We ran DFT-r2SCAN on MoSi₂ (space group P6₂22) (C40 structure, in shear on (11-21) along [1-100], other stresses relaxed) (remark: treated as a metal, though r2SCAN gives it a small gap) and found that its frequency of the softest zone-centre optical mode under 17.5% shear strain (negative values denote imaginary modes) is 4.84 THz.

When NiAl (space group Pm3̄m) (in compression along [100], other stresses relaxed) is calculated with DFT-r2SCAN (remark: past the first instability in r2SCAN), the frequency of the softest non-translational phonon mode in a small supercell under 10% compressive strain (negative values denote imaginary modes) is -0.74 THz.

When CdTe (space group F4̄3m) (in compression along [111], other stresses relaxed) is calculated with DFT-r2SCAN, the frequency of the softest non-translational phonon mode in a small supercell under 16% compressive strain (negative values denote imaginary modes) is 0.77 THz, the frequency of the softest non-translational phonon mode in a small supercell under 22% compressive strain (negative values denote imaginary modes) is 0.69 THz and the frequency of the softest non-translational phonon mode in a small supercell under 24% compressive strain (negative values denote imaginary modes) is 0.59 THz.

We ran DFT-r2SCAN on VAl₃ (space group I4/mmm) (D022 structure, in shear on (001) along [010], other stresses relaxed) (remark: past the first instability in r2SCAN) and found that its lowest phonon frequency at 24.5% shear strain (small-supercell wavevectors, translational modes excluded, negative if imaginary) is -2.41 THz.

We ran DFT-r2SCAN on Hf (space group P6₃/mmc) (in shear on (10-10) along [-12-10], other stresses relaxed) and found that its lowest phonon frequency at 10.5% shear strain (small-supercell wavevectors, translational modes excluded, negative if imaginary) is 0.90 THz.

When Rh (space group Fm3̄m) (in compression along [110], other stresses relaxed) is calculated with DFT-r2SCAN, the frequency of the softest non-translational phonon mode in a small supercell under 8% compressive strain (negative values denote imaginary modes) is 2.71 THz and the frequency of the softest non-translational phonon mode in a small supercell under 10% compressive strain (negative values denote imaginary modes) is 1.60 THz.

When Ta (space group Im3̄m) (in shear on (123) along [-1-11], other stresses relaxed) is calculated with DFT-r2SCAN (remark: past the first instability in r2SCAN), the lowest phonon frequency at 17.5% shear strain (small-supercell wavevectors, translational modes excluded, negative if imaginary) is -0.38 THz.

When GeTe (space group R3m) (polar rhombohedral structure, in tension along [2-1-10], other stresses relaxed) is calculated with DFT-r2SCAN (remark: past the first instability in r2SCAN), the frequency of the softest non-translational phonon mode in a small supercell under 5% tensile strain (negative values denote imaginary modes) is 1.44 THz, the frequency of the softest non-translational phonon mode in a small supercell under 10% tensile strain (negative values denote imaginary modes) is -1.58 THz and the frequency of the softest non-translational phonon mode in a small supercell under 17.5% tensile strain (negative values denote imaginary modes) is -2.29 THz.

We ran DFT-r2SCAN on MgAl₂O₄ (space group Fd3̄m) (spinel structure, in tension along [100], other stresses relaxed) (remark: past the first instability in r2SCAN) and found that its frequency of the softest non-translational phonon mode in a small supercell under 17.5% tensile strain (negative values denote imaginary modes) is -4.17 THz and its frequency of the softest non-translational phonon mode in a small supercell under 20% tensile strain (negative values denote imaginary modes) is -5.55 THz.

When NbC (space group Fm3̄m) (in shear on (110) along [1-10], other stresses relaxed) is calculated with DFT-r2SCAN, the lowest phonon frequency at 7% shear strain (small-supercell wavevectors, translational modes excluded, negative if imaginary) is 1.53 THz.

We ran DFT-r2SCAN on LiTaO₃ (space group R3c) (LiNbO3-type structure, in biaxial tension in (0001), equal strains in the plane, free along its normal) and found that its minimum phonon frequency over q-points commensurate with a small supercell at a biaxial strain of 4% (excluding acoustic modes at Γ, imaginary given as negative) is 3.53 THz and its minimum phonon frequency over q-points commensurate with a small supercell at a biaxial strain of 6% (excluding acoustic modes at Γ, imaginary given as negative) is 2.92 THz.

When SnO₂ (space group P4₂/mnm) (rutile-type structure, in tension along [110], other stresses relaxed) is calculated with DFT-r2SCAN (remark: past the first instability in r2SCAN), the frequency of the softest non-translational phonon mode in a small supercell under 10% tensile strain (negative values denote imaginary modes) is -2.66 THz and the frequency of the softest non-translational phonon mode in a small supercell under 12.5% tensile strain (negative values denote imaginary modes) is -3.96 THz.

We ran DFT-r2SCAN on RuSi (space group Pm-3m) (under a constant hydrostatic pressure of 8 GPa, in tension along [111], other stresses relaxed, stress and strain counted from the hydrostatic state) (remark: past the first instability in r2SCAN) and found that its frequency of the softest non-translational phonon mode in a small supercell under 10% tensile strain (negative values denote imaginary modes) is -1.81 THz and its frequency of the softest non-translational phonon mode in a small supercell under 17.5% tensile strain (negative values denote imaginary modes) is -4.01 THz.

We ran DFT-r2SCAN on Al₃Sc (space group Pm3̄m) (L12 structure, under a constant hydrostatic pressure of 4 GPa, in tension along [111], other stresses relaxed, stress and strain counted from the hydrostatic state) (remark: past the first instability in r2SCAN) and found that its frequency of the softest non-translational phonon mode in a small supercell under 17.5% tensile strain (negative values denote imaginary modes) is -0.89 THz.

We ran DFT-r2SCAN on Ni₂Al₃ (space group P3̄m1) (D513 structure, in tension along [0001], other stresses relaxed) and found that its frequency of the softest non-translational phonon mode in a small supercell under 17.5% tensile strain (negative values denote imaginary modes) is 1.97 THz.

When WC (space group P6̄m2) (WC-type structure, under a constant hydrostatic tension of 2 GPa, in shear on (0001) along [1-100], other stresses relaxed, stress and strain counted from the hydrostatic state) is calculated with DFT-r2SCAN, the lowest phonon frequency at 14% shear strain (small-supercell wavevectors, translational modes excluded, negative if imaginary) is 3.89 THz.